Calculations on Mo8Sn (space group I4/mmm, No. 139) with r2SCAN (remark: doubtful: it includes the strain energy of another functional's geometry) yield a formation energy of 0.34 eV/atom.